First-principles data

SrCs4Cl6 (space group R-3c) by r2SCAN+rVV10 → effective hole mass parallel to the ab plane 20 m0, effective hole mass along the crystallographic c axis 26 m0
rhodonite (Mn4CaSi5O15) by r2SCAN+U → hole effective mass at 3° from the a axis 5.0 m0, effective mass of holes at 11° to the b-axis 28 m0
Ga2Na2TeSe3 (space group C2) by r2SCAN+rVV10 → m_h* (⊥ bc plane) 0.35 m0, hole effective mass along the b axis 0.94 m0, effective hole mass along the crystallographic c axis 1.0 m0
VYSr2O6 (space group C2/m) by r2SCAN → hole effective mass along the b axis 2.1 m0, hole mass 2° off the c-axis 2.2 m0, hole effective mass at 2° from the normal to the bc plane 6.6 m0
Ca4PNSe (space group Cmcm) by r2SCAN → effective hole mass along the crystallographic c axis 0.44 m0, effective mass of holes in the a direction 0.47 m0, hole effective mass along the b axis 1.1 m0
YCsTe2 (space group R-3m) by r2SCAN+rVV10 → effective hole mass parallel to the ab plane 0.39 m0, effective hole mass along the crystallographic c axis 2.8 m0
K2BeMnCl6 (space group R32) by r2SCAN+U+rVV10 → effective hole mass parallel to the ab plane 2.5 m0
CsCuBr3 (space group C2221) by r2SCAN+rVV10 → effective mass of holes in the a direction 1.2 m0, effective hole mass along the crystallographic c axis 3.9 m0, hole effective mass along the b axis 4.3 m0
HgTlI (space group P4/nmm) by r2SCAN+rVV10 → effective hole mass parallel to the ab plane 0.22 m0
Cu(BF4)2 (space group C2/m) by r2SCAN+rVV10 → effective hole mass along the crystallographic c axis 13 m0
SrNa2GeS4 (space group R3c) by r2SCAN → effective hole mass parallel to the ab plane 5.1 m0, effective hole mass along the crystallographic c axis 3.2 m0
Ca3Cs4F10 (space group I4/mmm) by r2SCAN → effective hole mass parallel to the ab plane 3.0 m0